{"formula": "TaZr2TiSe8", "sg": "C2/m", "case": "neutral Se vacancy defect (v(Se)) (site 3 of 4), 24 atoms per supercell, pure elements as reference", "xc": "rVV10", "formation energy E_f [eV]": 2.62}
{"formula": "Zn5CdO6", "sg": "Pm", "case": "Al atom occupying a Zn lattice site (Al(Zn)) (site 4 of 5), site fraction 1/10", "xc": "hybrid DFT (HSE06)", "substitution energy E_sub [eV]": -2.96}
{"formula": "Cu6Pt", "sg": "R-3", "case": "(11-20) surface, film 10.2 angstroms in thickness", "xc": "hybrid DFT (HSE06)", "work function [eV]": 4.35}
{"formula": "Hf2TiMo3N6", "sg": "P1", "case": "neutral Ti-on-Mo antisite (site 2 of 3), 36-atom cell", "xc": "DFT (r2SCAN)", "average outward relaxation of the first-neighbor shell around the defect [Å]": -0.034, "max. displacement of host atoms [Å]": 0.070}
{"formula": "GaRu4Sc5", "sg": "P4/mmm", "case": "neutral Ru vacancy defect (v(Ru)) (site 2 of 2), 40 atoms per supercell, pure elements as reference", "xc": "r2SCAN+rVV10", "formation energy E_f [eV]": 1.33}
{"formula": "Al3GaSbPAs2", "sg": "Amm2", "xc": "DFT (PBEsol)", "bulk modulus B [GPa]": 69}
{"formula": "IrNb2HfO8", "sg": "Cmmm", "case": "(0 1 0) surface, film 10.2 angstroms in thickness", "xc": "PBEsol+DMFT", "largest paramagnetic-state d-shell local moment at long times [μ_B]": 0.020, "max. instantaneous d moment [μ_B]": 1.409}
{"formula": "GdLiO2", "sg": "Pnma", "case": "(0 0 1) surface, film 7.9 angstroms in thickness", "xc": "hybrid DFT (HSE06)", "ionization potential (IP) [eV]": 5.19}
{"formula": "TiHfSi", "sg": "P-62m", "xc": "DFT (PBEsol)", "frequency of the lowest Γ-point optical mode (negative values denote imaginary frequencies) [cm⁻¹]": 119.8}
{"formula": "Sr2Au3AgAl4", "sg": "C222", "case": "Ga substituting for Al (site 3 of 3), 1 in 12", "xc": "r2SCAN+SOC", "remark": "doubtful: it includes the strain energy of another functional's geometry", "substitution energy E_sub [eV]": -0.04}
{"formula": "In5PAs2Sb2", "sg": "Imm2", "case": "(100) surface, 8.8 Å film", "xc": "PET-OMat-S (machine-learned potential)", "surface energy per unit area [J/m²]": 0.40}
{"formula": "c-BN", "case": "Fe atom occupying a B lattice site (Fe(B)), site fraction 1/27", "xc": "revTPSS", "total magnetic moment per cell [μ_B]": 1, "highest spin moment of any atom [μ_B]": 0.828}